Relaxed structures from a DFT study of an Al vacancy near the interface of Si3N4 on the polar faces of Al0.25Ga0.75N

They can include metastable forms and reference structures, such as a clean host or a free molecule. Learned potentials proposed many of the starting structures, and made any amorphous part.

A periodic cell (Al19Ga55H21N146Si50, charge +2, net moment 1 μB), relaxed in r2SCAN:
291
Lattice="11.4786 0 0 -0.4415 11.4701 0 -0.3003 -0.2072 23.7841" pbc="T T T"
H 7.203 10.334 0.007
N 10.184 1.203 0.461
N 0.046 6.667 0.499
N 9.167 4.41 0.659
N 6.983 1.99 0.816
N 3.82 2.724 0.838
N 0.739 3.527 0.822
N 6.086 5.034 0.769
N 2.12 8.916 0.827
N 10.559 9.692 0.793
N 4.297 11.089 0.777
N 8.294 7.37 0.909
N 5.229 8.046 0.899
N 1.623 0.431 0.973
N 3.089 5.804 1.005
N 7.445 10.426 0.985
Ga 8.749 2.493 1.189
Al 0.378 1.687 1.325
Ga 10.955 4.931 1.29
Ga 10.132 7.874 1.297
Al 9.231 10.962 1.269
Ga 6.522 0.279 1.416
Ga 3.357 0.9 1.425
Ga 5.673 3.203 1.383
Ga 2.557 4.089 1.438
Ga 7.833 5.573 1.42
Al 4.765 6.276 1.438
Ga 1.779 7.074 1.358
Al 0.827 10.194 1.405
Ga 6.975 8.636 1.514
Ga 3.893 9.341 1.483
N 8.796 2.51 3.245
N 10.972 4.935 3.177
N 9.208 10.912 3.196
N 0.323 1.767 3.269
N 10.093 7.855 3.258
N 0.849 10.091 3.323
N 6.52 0.214 3.372
N 3.479 0.966 3.385
N 5.644 3.33 3.36
N 2.529 4.055 3.443
N 7.845 5.534 3.388
N 4.831 6.331 3.371
N 1.741 7.138 3.351
N 6.94 8.606 3.431
N 3.894 9.334 3.413
Ga 0.714 3.588 3.8
Ga 9.277 4.304 3.778
Ga 1.669 0.461 3.893
Ga 10.07 1.182 3.915
Ga 6.995 2.022 3.891
Al 3.028 5.849 3.867
Ga 8.342 7.359 3.937
Ga 10.537 9.64 3.918
Ga 7.442 10.427 3.942
Ga 3.885 2.756 3.969
Al 6.088 5.058 3.95
Ga -0.032 6.644 4.006
Al 5.208 8.091 3.99
Al 2.132 8.872 3.991
Ga 4.334 11.153 4.024
N 11.232 3.423 5.625
N 10.017 3.708 5.611
N 2.998 5.863 5.827
N 1.665 0.508 5.881
N 10.043 1.034 5.879
N 7.015 1.97 5.884
N 3.906 2.755 5.926
N 6.095 5.041 5.851
N 0.015 6.679 5.89
N 8.34 7.38 5.888
N 5.183 8.145 5.879
N 2.183 8.886 5.894
N 10.529 9.625 5.871
N 7.387 10.44 5.903
N 4.356 11.158 5.981
Al 6.535 0.209 6.527
Ga 5.718 3.24 6.549
Ga 4.752 6.385 6.522
Al 1.688 7.12 6.486
Ga 10.164 7.828 6.529
Ga 6.948 8.678 6.507
Al 3.886 9.393 6.526
Ga 0.817 10.136 6.537
Ga 3.429 0.963 6.577
Ga 0.254 1.603 6.597
Ga 8.794 2.307 6.551
Ga 2.888 4.171 6.634
Ga 7.635 5.812 6.596
Ga 9.178 10.788 6.565
N 6.54 0.214 8.428
N 8.762 2.485 8.448
N 7.827 5.546 8.428
N 1.746 7.107 8.378
N 6.947 8.612 8.444
N 3.933 9.332 8.411
N 3.418 0.999 8.528
N 0.405 1.689 8.522
N 5.633 3.277 8.49
N 2.622 4.005 8.49
N 4.83 6.309 8.469
N 10.11 7.912 8.471
N 0.844 10.19 8.511
N 9.203 10.891 8.508
N 11.012 4.792 8.651
Ga 9.198 4.289 9.018
Ga -0.019 6.632 9.018
Ga 8.343 7.387 9.046
Al 5.222 8.095 9.047
Ga 10.081 1.202 9.149
Ga 6.977 1.982 9.116
Al 3.913 2.727 9.138
Al 6.088 5.017 9.085
Ga 3.013 5.849 9.131
Ga 2.161 8.869 9.121
Ga 7.421 10.402 9.111
Ga 4.313 11.13 9.081
Al 1.72 0.436 9.181
Ga 0.857 3.482 9.159
Ga 10.566 9.686 9.212
N 9.189 4.306 10.939
N 8.345 7.377 10.933
N 5.211 8.082 10.921
N 3.91 2.759 11.014
N 6.13 4.994 10.954
N -0.009 6.649 10.951
N 4.266 11.048 11.011
N 1.683 0.445 11.088
N 10.069 1.286 11.067
N 7.043 1.978 11.066
N 0.833 3.476 11.144
N 2.969 5.835 11.051
N 2.185 8.806 11.08
N 7.428 10.407 11.058
N 10.56 9.752 11.218
Ga 10.974 4.868 11.523
Ga 6.463 0.164 11.612
Al 8.789 2.573 11.593
Ga 7.862 5.618 11.601
Ga 4.788 6.273 11.583
Ga 10.106 7.899 11.62
Ga 6.981 8.593 11.583
Al 3.93 9.267 11.626
Ga 3.467 0.957 11.732
Al 0.356 1.689 11.678
Ga 5.674 3.221 11.666
Al 1.674 7.074 11.692
Ga 2.613 4.049 11.813
Ga 9.129 11.014 11.794
Ga 0.947 10.109 11.89
H 0.229 1.479 13.248
H 3.654 1.106 13.296
N 6.099 0.023 13.437
N 8.95 2.944 13.387
N 10.799 5.196 13.446
N 8.08 5.766 13.501
N 5.017 6.11 13.464
N 9.996 7.814 13.502
N 6.983 8.279 13.457
N 1.399 7.151 13.553
N 4.063 8.695 13.561
N 5.588 3.142 13.737
N 2.964 4.279 13.667
N 9.033 -0.011 13.805
N 1.578 9.831 13.813
H -0.011 4.529 13.87
Si 9.156 4.564 13.943
H 6.56 3.397 13.954
Si 8.399 7.414 14.019
H 4.263 9.627 13.963
Si -0.208 6.837 14.124
Si 5.493 7.621 14.059
Si 4.565 4.659 14.23
H 0.457 2.647 14.306
Si 2.387 8.343 14.327
H 9.334 10.969 14.368
Si 5.633 1.351 14.484
Si 6.968 11.181 14.496
Si 8.855 1.723 14.574
N 0.559 3.396 15.002
Si 2.18 3.899 15.132
Si 0.901 10.608 15.109
N 7.282 1.384 15.161
N 1.535 0.81 15.376
N 10.675 10.652 15.526
N 9.209 4.318 15.607
N 3.383 2.741 15.712
N 8.467 7.855 15.718
N 4.671 0.47 15.778
N 10.11 1.838 15.768
N 5.692 7.655 15.764
N 6.594 10.175 15.794
N -0.38 6.787 15.87
Si 10.626 3.459 16.033
N 4.72 4.839 15.955
N 2.812 8.048 16.01
Si -0.09 0.809 16.139
Si 3.032 1.18 16.148
H 9.041 5.107 16.218
N 1.958 5.256 16.25
Si 7.04 8.587 16.305
N 1.287 10.023 16.745
Si 9.81 7.582 16.752
Si 4.374 7.931 16.757
Si 5.275 10.864 16.788
H 6.443 2.079 16.945
Si 4.548 3.348 16.851
Si 0.506 5.751 17.008
Si 3.448 5.396 17.062
Si -0.365 10.196 17.148
N 4.247 9.579 17.39
N 11.082 4.21 17.473
Si 2.511 9.171 17.455
N 5.707 2.372 17.594
H 6.81 6.045 17.693
N 2.602 1.351 17.794
N 10.302 8.915 17.792
N -0.14 0.314 17.86
N 9.4 6.431 17.942
N 6.858 0.12 18.037
N 4.057 6.705 17.959
N 7.085 8.765 18.015
N 3.497 4.006 18.061
H 2.041 0.615 18.196
N 0.608 6.748 18.441
H 8.749 2.14 18.492
Si 7.928 5.992 18.648
Si 7.375 10.358 18.74
Si 2.67 2.734 18.794
Si 10.063 3.886 18.909
Si 5.925 1.275 19.017
N 9.642 2.205 18.976
N 8.354 4.428 19.198
Si 10.568 6.514 19.224
N 2.111 8.853 19.189
Si 10.36 0.683 19.266
N 8.981 10.669 19.36
Si 10.113 9.297 19.494
Si 6.499 8.123 19.575
Si 4.273 6.281 19.68
N 4.982 -0.058 19.82
N 1.29 3.028 19.819
Si 1.61 7.271 19.785
N 10.93 4.981 19.935
N 3.796 2.311 19.998
N 5.422 4.906 20.03
N 2.564 5.86 20.128
N 7.496 6.86 20.104
N 4.892 7.925 20.134
N 6.395 2.477 20.242
N 9.9 7.773 20.171
N 6.639 9.752 20.178
Si 7.102 4.049 20.285
N 2.142 0.318 20.366
Si 1.717 10.064 20.434
Si 1.129 4.657 20.458
N -0.027 9.888 20.455
Si 4.89 3.373 20.616
Si 3.773 0.746 20.653
Si 4.782 9.736 20.659
Si 1.127 1.596 20.898
N 10.986 0.938 20.99
H -0.388 10.701 20.969
Si 8.691 7.378 21.317
N 0.711 7.377 21.402
H 0.172 8.244 21.361
N 3.137 9.878 21.536
Si 7.262 10.091 21.772
N 8.364 0.286 21.997
N 7.339 4.327 22.03
N 0.78 4.835 22.179
N 9.545 6.031 22.207
N 8.207 8.745 22.188
N 4.068 0.946 22.338
H 7.547 0.85 22.256
Si 9.801 1.261 22.336
N 4.504 3.654 22.279
N 5.532 10.149 22.271
N 1.662 2.292 22.393
N 10.102 3.04 22.366
H 5.465 6.157 22.404
Si -0.161 6.254 22.465
Si 8.951 4.412 22.659
Si 5.761 4.761 22.784
Si 4.046 10.829 22.803
Si 3.415 2.418 22.889
Si 0.367 3.352 22.873
H 1.893 8.696 23.588
H 10.223 9.459 23.552
H 7.931 7.316 23.679
H 4.954 7.9 23.661

A periodic cell (Al19Ga55H21N146Si50, charge +1), relaxed in r2SCAN:
291
Lattice="11.4786 0 0 -0.4415 11.4701 0 -0.3003 -0.2072 23.7841" pbc="T T T"
H 7.295 10.3 0.022
N 10.211 1.19 0.49
N 0.049 6.601 0.57
N 9.202 4.4 0.709
N 7.023 1.973 0.814
N 3.85 2.699 0.84
N 0.77 3.499 0.846
N 6.11 5.017 0.787
N 10.567 9.65 0.833
N 4.319 11.061 0.776
N 5.251 8.023 0.917
N 2.132 8.864 0.851
N 1.651 0.39 0.951
N 3.104 5.784 1.017
N 8.316 7.349 0.951
N 7.48 10.408 1.01
Al 0.425 1.659 1.349
Ga 8.773 2.496 1.258
Al 9.262 10.953 1.312
Ga 6.551 0.265 1.421
Ga 3.379 0.872 1.424
Ga 5.707 3.177 1.399
Ga 10.985 4.834 1.433
Ga 1.782 7.024 1.404
Ga 10.154 7.826 1.357
Al 0.847 10.159 1.405
Ga 2.586 4.06 1.469
Ga 7.857 5.548 1.478
Al 4.779 6.252 1.466
Ga 6.993 8.621 1.541
Ga 3.907 9.313 1.492
N 9.243 10.924 3.236
N 0.393 1.718 3.274
N 8.829 2.539 3.3
N 10.118 7.796 3.333
N 0.867 10.037 3.317
N 6.546 0.206 3.375
N 3.516 0.926 3.37
N 5.692 3.312 3.36
N 2.604 4.011 3.422
N 11.041 4.768 3.372
N 7.87 5.524 3.417
N 4.84 6.309 3.391
N 1.708 7.066 3.424
N 3.89 9.294 3.424
N 6.947 8.609 3.453
Ga 1.717 0.397 3.896
Ga 10.124 1.23 3.932
Ga 7.033 2.016 3.93
Al 3.048 5.793 3.913
Ga 10.557 9.625 3.927
Ga 3.948 2.715 3.974
Ga 9.286 4.303 4.009
Al 6.112 5.042 3.984
Ga -0.053 6.525 4.045
Ga 8.325 7.346 3.987
Al 5.216 8.064 4.016
Al 2.129 8.817 4.003
Ga 7.468 10.431 3.965
Ga 4.364 11.119 4.023
Ga 0.88 3.428 4.071
N 2.956 5.774 5.843
N 1.735 0.408 5.868
N 10.168 1.276 5.885
N 7.067 2.006 5.907
N 3.95 2.711 5.914
N 6.131 5.046 5.868
N 8.286 7.413 5.918
N 5.166 8.113 5.894
N 2.121 8.779 5.906
N 10.535 9.637 5.879
N 7.442 10.484 5.917
N 9.434 4.505 6.044
N 4.397 11.105 5.976
N -0.212 6.389 6.073
Ga 2.54 3.946 6.447
Al 6.572 0.239 6.523
Ga 3.484 0.932 6.545
Ga 0.5 1.798 6.458
Ga 8.855 2.541 6.535
Ga 5.701 3.265 6.538
Ga 7.859 5.643 6.536
Ga 4.753 6.299 6.516
Al 1.689 7.008 6.516
Ga 6.938 8.687 6.509
Al 3.87 9.344 6.519
Ga 9.234 10.944 6.537
N 10.847 4.953 6.583
Ga 10.032 7.897 6.566
Ga 0.826 10.122 6.552
N 10.867 4.918 8.131
N 6.528 0.244 8.422
N 0.414 1.742 8.447
N 8.752 2.54 8.449
N 2.579 4.013 8.414
N 7.769 5.61 8.449
N 1.695 7.103 8.38
N 6.911 8.664 8.448
N 3.896 9.341 8.404
N 3.418 1.009 8.501
N 5.616 3.304 8.486
N 4.791 6.329 8.468
N 10.056 7.973 8.487
N 0.828 10.208 8.514
N 9.201 10.954 8.481
Ga 0.811 3.551 9.018
Ga 9.138 4.364 8.973
Ga -0.087 6.671 8.977
Ga 8.272 7.409 9.037
Al 5.194 8.108 9.029
Al 1.711 0.476 9.134
Ga 10.089 1.269 9.082
Ga 6.966 2.02 9.087
Al 3.879 2.763 9.077
Al 6.066 5.054 9.059
Ga 2.993 5.818 9.072
Ga 2.136 8.876 9.111
Ga 7.415 10.442 9.083
Ga 4.302 11.145 9.057
Ga 10.541 9.741 9.202
N 9.194 4.343 10.893
N 6.109 5.017 10.944
N -0.042 6.654 10.897
N 8.321 7.408 10.931
N 5.192 8.104 10.911
N 10.064 1.318 11.023
N 7.029 2.005 11.05
N 3.881 2.785 10.973
N 0.788 3.54 11.023
N 2.947 5.854 11.013
N 7.419 10.435 11.039
N 4.251 11.067 10.993
N 1.666 0.477 11.052
N 2.162 8.823 11.07
N 10.543 9.778 11.208
Al 8.781 2.604 11.548
Ga 10.951 4.891 11.507
Ga 6.45 0.191 11.587
Al 0.345 1.746 11.6
Ga 5.648 3.243 11.624
Ga 7.844 5.641 11.572
Ga 4.763 6.291 11.556
Ga 10.08 7.922 11.595
Ga 6.961 8.623 11.569
Al 3.913 9.287 11.607
Ga 3.452 0.985 11.692
Al 1.65 7.085 11.653
Ga 2.585 4.075 11.755
Ga 9.118 11.053 11.755
Ga 0.93 10.141 11.863
H 0.267 1.609 13.182
H 3.655 1.126 13.262
N 6.086 0.031 13.416
N 8.941 2.962 13.356
N 10.79 5.21 13.429
N 4.986 6.126 13.448
N 6.968 8.293 13.447
N 8.068 5.779 13.481
N 1.381 7.164 13.525
N 9.984 7.824 13.484
N 4.047 8.711 13.549
N 2.935 4.28 13.636
N 5.562 3.152 13.713
N 9.021 0.013 13.785
N 1.56 9.845 13.803
H 6.535 3.411 13.923
H -0.022 4.542 13.854
Si 9.142 4.577 13.921
Si 8.386 7.426 14
Si 5.475 7.633 14.042
H 4.246 9.643 13.95
Si -0.22 6.851 14.109
Si 4.538 4.666 14.202
H 0.437 2.673 14.285
Si 2.372 8.355 14.306
H 9.319 10.989 14.341
Si 5.612 1.362 14.455
Si 8.839 1.742 14.547
Si 6.955 11.198 14.477
N 0.542 3.41 14.995
N 7.265 1.403 15.136
Si 2.165 3.91 15.111
Si 0.886 10.616 15.103
N 1.516 0.819 15.369
N 10.659 10.659 15.525
N 9.198 4.331 15.587
N 3.365 2.75 15.699
N 8.459 7.861 15.707
N 4.658 0.481 15.764
N 10.092 1.85 15.752
N 5.681 7.667 15.75
N 6.587 10.19 15.78
N 4.7 4.845 15.933
N -0.389 6.797 15.86
Si 10.611 3.471 16.023
N 2.799 8.055 15.996
Si -0.109 0.819 16.132
Si 3.016 1.19 16.136
H 9.02 5.117 16.197
N 1.947 5.263 16.24
Si 7.031 8.599 16.29
Si 9.8 7.589 16.746
Si 4.362 7.937 16.744
N 1.275 10.031 16.742
Si 4.536 3.354 16.834
Si 5.265 10.874 16.774
H 6.431 2.085 16.932
Si 3.438 5.402 17.05
Si 0.497 5.759 17.001
Si -0.377 10.206 17.146
Si 2.5 9.174 17.446
N 4.236 9.587 17.377
N 11.067 4.216 17.467
N 5.697 2.38 17.582
H 6.808 6.048 17.7
N 2.596 1.361 17.788
N 10.295 8.921 17.79
N -0.152 0.325 17.856
N 9.397 6.438 17.941
N 4.05 6.709 17.949
N 6.855 0.128 18.029
N 7.082 8.775 18.004
N 3.492 4.013 18.052
H 2.039 0.622 18.191
N 0.606 6.751 18.441
H 8.746 2.144 18.512
Si 7.929 5.995 18.653
Si 7.374 10.366 18.733
Si 2.673 2.739 18.795
Si 10.065 3.889 18.911
Si 5.921 1.285 19.01
N 9.644 2.21 18.987
N 8.359 4.434 19.204
Si 10.568 6.514 19.224
N 2.106 8.853 19.186
Si 10.362 0.688 19.277
N 8.981 10.674 19.364
Si 10.113 9.298 19.497
Si 6.506 8.129 19.57
Si 4.275 6.284 19.673
N 4.985 -0.056 19.812
N 1.298 3.031 19.827
Si 1.606 7.272 19.794
N 10.932 4.982 19.939
N 3.81 2.312 19.99
N 5.429 4.912 20.03
N 2.565 5.865 20.133
N 7.504 6.868 20.107
N 4.898 7.929 20.121
N 6.403 2.483 20.237
N 9.907 7.772 20.176
N 6.647 9.757 20.174
Si 7.118 4.049 20.304
N 2.148 0.321 20.366
Si 1.721 10.066 20.434
Si 1.129 4.658 20.472
N -0.024 9.891 20.451
Si 4.899 3.378 20.618
Si 3.78 0.747 20.653
Si 4.788 9.738 20.654
Si 1.133 1.598 20.909
N 10.992 0.94 21.001
H -0.385 10.701 20.972
Si 8.7 7.378 21.328
N 0.709 7.37 21.431
H 0.164 8.232 21.387
N 3.143 9.875 21.529
Si 7.268 10.093 21.773
N 8.375 0.283 22.023
N 7.362 4.319 22.051
N 0.784 4.827 22.194
N 9.555 6.033 22.236
N 8.215 8.748 22.189
H 7.57 0.831 22.348
N 4.081 0.937 22.336
N 4.521 3.647 22.283
N 5.539 10.144 22.263
Si 9.815 1.254 22.372
N 1.677 2.291 22.402
N 10.118 3.034 22.397
H 5.485 6.141 22.417
Si -0.155 6.237 22.511
Si 8.972 4.406 22.705
Si 5.781 4.748 22.81
Si 4.057 10.818 22.806
Si 3.435 2.408 22.899
Si 0.382 3.345 22.902
H 1.903 8.615 23.613
H 10.195 9.404 23.593
H 7.968 7.281 23.72
H 4.979 7.869 23.679

A periodic cell (Al19Ga55H21N146Si50, net moment 3 μB), relaxed in r2SCAN:
291
Lattice="11.4786 0 0 -0.4415 11.4701 0 -0.3003 -0.2072 23.7841" pbc="T T T"
H 7.259 10.326 0.012
N 10.193 1.201 0.463
N 0.038 6.633 0.531
N 9.17 4.41 0.672
N 6.982 1.983 0.771
N 3.828 2.716 0.83
N 0.745 3.524 0.832
N 6.083 5.029 0.759
N 2.121 8.903 0.828
N 10.559 9.686 0.806
N 4.299 11.082 0.773
N 1.632 0.418 0.937
N 3.099 5.807 0.93
N 8.295 7.377 0.898
N 5.238 8.045 0.9
N 7.462 10.427 0.996
Ga 8.736 2.496 1.227
Al 0.399 1.679 1.345
Ga 10.131 7.863 1.311
Al 9.244 10.97 1.303
Ga 6.53 0.281 1.418
Ga 3.354 0.897 1.435
Ga 5.684 3.192 1.393
Ga 2.575 4.099 1.447
Ga 10.947 4.876 1.387
Ga 7.829 5.58 1.427
Al 4.76 6.272 1.442
Ga 1.789 7.053 1.359
Al 0.835 10.19 1.406
Ga 6.981 8.636 1.533
Ga 3.896 9.333 1.488
N 8.785 2.51 3.229
N 9.222 10.937 3.222
N 0.35 1.755 3.257
N 10.957 4.849 3.305
N 7.818 5.556 3.345
N 10.092 7.846 3.267
N 0.856 10.077 3.317
N 6.521 0.209 3.364
N 3.483 0.959 3.381
N 5.658 3.324 3.352
N 2.57 4.063 3.391
N 4.82 6.332 3.363
N 1.737 7.112 3.35
N 6.942 8.616 3.441
N 3.892 9.323 3.413
Ga 1.675 0.448 3.918
Ga 10.092 1.242 3.931
Ga 6.995 2.015 3.926
Ga 9.199 4.288 3.921
Al 3.038 5.832 3.918
Ga 10.54 9.647 3.921
Ga 3.894 2.76 3.986
Ga 0.788 3.53 3.951
Al 6.086 5.06 3.966
Ga -0.041 6.608 3.969
Ga 8.328 7.345 3.962
Al 5.211 8.081 4.006
Al 2.132 8.855 3.99
Ga 7.45 10.437 3.961
Ga 4.338 11.147 4.029
N 9.02 4.225 5.818
N 3.003 5.847 5.846
N 1.692 0.446 5.892
N 10.091 1.218 5.887
N 6.974 1.942 5.896
N 3.902 2.752 5.929
N 0.918 3.398 5.862
N 6.091 5.05 5.853
N 0.023 6.799 5.864
N 8.324 7.368 5.902
N 5.189 8.133 5.887
N 2.18 8.863 5.893
N 10.526 9.666 5.874
N 7.415 10.455 5.915
N 4.365 11.132 5.981
Al 6.539 0.207 6.529
Ga 8.756 2.466 6.521
Ga 5.676 3.26 6.529
Ga 2.582 4.07 6.541
Ga 7.859 5.582 6.503
Ga 4.773 6.327 6.518
Al 1.757 7.105 6.504
Ga 10.084 7.889 6.538
Ga 6.97 8.647 6.501
Al 3.898 9.373 6.523
Ga 0.829 10.133 6.545
Ga 9.2 10.915 6.541
Ga 3.448 0.967 6.559
Ga 0.366 1.711 6.575
N 6.536 0.21 8.434
N 7.823 5.557 8.432
N 1.742 7.097 8.385
N 6.946 8.623 8.446
N 3.926 9.329 8.413
N 3.423 0.998 8.525
N 0.418 1.682 8.537
N 8.756 2.487 8.455
N 5.638 3.281 8.489
N 2.626 4.004 8.492
N 4.828 6.315 8.477
N 10.101 7.914 8.473
N 0.848 10.183 8.521
N 9.21 10.912 8.493
N 11.004 4.783 8.638
Ga 9.182 4.3 9.004
Ga -0.028 6.622 9.005
Ga 8.315 7.358 9.02
Al 5.224 8.089 9.031
Ga 10.089 1.229 9.119
Ga 6.979 1.991 9.093
Al 3.908 2.751 9.105
Ga 0.871 3.486 9.138
Al 6.106 5.031 9.051
Ga 3.025 5.811 9.101
Ga 2.161 8.859 9.117
Ga 7.427 10.405 9.085
Ga 4.31 11.132 9.066
Al 1.723 0.442 9.172
Ga 10.559 9.694 9.191
N 9.187 4.307 10.945
N 6.128 4.998 10.944
N -0.013 6.651 10.944
N 8.344 7.38 10.926
N 5.212 8.085 10.918
N 3.909 2.759 11.004
N 2.968 5.837 11.044
N 7.432 10.408 11.046
N 4.265 11.046 11.007
N 1.692 0.447 11.097
N 10.071 1.29 11.059
N 7.04 1.976 11.064
N 0.83 3.48 11.149
N 2.184 8.804 11.083
N 10.559 9.754 11.21
Ga 10.97 4.864 11.501
Ga 6.466 0.164 11.591
Al 8.787 2.574 11.577
Ga 5.674 3.226 11.633
Ga 7.861 5.618 11.58
Ga 4.786 6.27 11.56
Ga 10.1 7.899 11.601
Ga 6.984 8.594 11.565
Al 3.931 9.266 11.61
Ga 3.479 0.965 11.714
Al 0.355 1.696 11.663
Al 1.673 7.069 11.677
Ga 2.61 4.051 11.789
Ga 9.131 11.021 11.761
Ga 0.946 10.112 11.871
H 0.225 1.485 13.239
H 3.725 1.123 13.292
N 6.094 0.006 13.422
N 8.944 2.942 13.382
N 10.795 5.199 13.439
N 8.075 5.768 13.495
N 5.011 6.109 13.456
N 1.396 7.147 13.548
N 9.993 7.816 13.495
N 6.98 8.282 13.451
N 4.059 8.692 13.558
N 5.579 3.141 13.728
N 2.958 4.275 13.66
N 9.023 -0.007 13.803
N 1.574 9.828 13.815
H 6.552 3.39 13.944
H -0.013 4.531 13.853
Si 9.152 4.564 13.927
Si 8.396 7.413 14.005
Si 5.49 7.618 14.045
H 4.261 9.626 13.953
Si -0.213 6.836 14.112
Si 4.559 4.655 14.214
H 0.446 2.647 14.292
Si 2.383 8.34 14.317
Si 5.606 1.341 14.448
H 9.322 10.969 14.355
Si 6.958 11.181 14.485
Si 8.84 1.719 14.564
N 0.553 3.387 14.998
N 7.262 1.383 15.145
Si 2.174 3.897 15.119
Si 0.895 10.602 15.108
N 1.525 0.804 15.375
N 10.669 10.647 15.53
N 9.205 4.32 15.596
N 3.371 2.736 15.708
N 8.464 7.855 15.712
N 4.658 0.462 15.77
N 10.096 1.835 15.766
N 5.688 7.653 15.756
N 6.588 10.175 15.789
N 4.711 4.835 15.946
N -0.383 6.788 15.865
Si 10.618 3.457 16.022
N 2.806 8.044 16.007
Si -0.101 0.807 16.134
Si 3.023 1.175 16.142
H 9.043 5.113 16.202
N 1.95 5.252 16.245
Si 7.035 8.586 16.295
Si 9.806 7.582 16.746
Si 4.369 7.927 16.749
N 1.282 10.021 16.749
Si 4.539 3.344 16.839
Si 5.267 10.862 16.778
H 6.426 2.067 16.926
Si 0.5 5.749 17.002
Si 3.443 5.393 17.052
Si -0.369 10.197 17.15
N 4.243 9.574 17.386
N 11.073 4.206 17.465
Si 2.506 9.163 17.452
N 5.698 2.366 17.581
H 6.81 6.043 17.688
N 2.593 1.349 17.79
N 10.298 8.914 17.791
N -0.147 0.314 17.86
N 9.397 6.431 17.939
N 6.853 0.12 18.031
N 4.053 6.7 17.952
N 7.082 8.765 18.008
N 3.491 4.003 18.053
H 2.033 0.614 18.194
N 0.605 6.744 18.439
H 8.749 2.135 18.487
Si 7.926 5.989 18.645
Si 7.37 10.358 18.735
Si 2.667 2.731 18.79
Si 10.06 3.883 18.903
Si 5.916 1.276 19.009
N 9.639 2.203 18.975
N 8.352 4.426 19.193
Si 10.566 6.509 19.222
N 2.105 8.847 19.189
Si 10.358 0.682 19.273
N 8.976 10.668 19.359
Si 10.109 9.293 19.495
Si 6.499 8.123 19.572
Si 4.271 6.276 19.674
N 4.976 -0.063 19.809
N 1.292 3.025 19.819
Si 1.604 7.266 19.792
N 10.927 4.975 19.929
N 3.805 2.304 19.98
N 5.423 4.902 20.016
N 2.562 5.858 20.128
N 7.496 6.859 20.099
N 4.891 7.922 20.125
N 6.396 2.476 20.231
N 9.899 7.768 20.168
N 6.636 9.752 20.172
Si 7.107 4.044 20.291
N 2.138 0.317 20.363
Si 1.715 10.062 20.434
Si 1.122 4.652 20.465
N -0.031 9.886 20.452
Si 3.771 0.742 20.649
Si 4.89 3.37 20.609
Si 4.779 9.736 20.656
Si 1.123 1.595 20.905
N 10.983 0.934 20.994
H -0.391 10.702 20.965
Si 8.693 7.372 21.318
N 0.704 7.368 21.412
H 0.163 8.233 21.371
N 3.135 9.877 21.529
Si 7.258 10.094 21.769
N 8.362 0.284 22.006
N 7.344 4.323 22.03
N 0.772 4.828 22.179
N 9.545 6.029 22.21
N 8.206 8.747 22.171
H 7.557 0.831 22.333
N 4.068 0.943 22.328
N 4.502 3.649 22.264
N 5.528 10.148 22.261
Si 9.802 1.257 22.366
N 1.662 2.295 22.392
N 10.103 3.037 22.37
H 5.467 6.143 22.387
Si -0.165 6.242 22.495
Si 8.954 4.406 22.681
Si 5.759 4.753 22.79
Si 4.046 10.829 22.808
Si 3.418 2.413 22.893
Si 0.365 3.35 22.892
H 1.897 8.681 23.591
H 10.211 9.461 23.566
H 7.933 7.337 23.672
H 4.967 7.897 23.663
